| formula | space group | case | method | formation energy of a 5 nm particle, from slabs that a learned potential relaxed and DFT didn't [eV per atom] |
|---|---|---|---|---|
| orthorhombic Cs₂Hg₃Se₄ | Ibam | face: (1 0 1) | r2SCAN+rVV10, with faces that a learned potential relaxed and DFT didn't | -0.676 |
| orthorhombic BiMoO₄ | Cmcm | - | r2SCAN, with faces that a learned potential relaxed and DFT didn't | -1.740 |
| monoclinic TbAlGe₂O₇ | P2₁/c | face: (0 1 1) | r2SCAN+rVV10, with faces that a learned potential relaxed and DFT didn't | -2.598 |
| rhombohedral MnCo₅Ga₄ | R3̄m | - | r2SCAN, with faces that a learned potential relaxed and DFT didn't | -0.007 |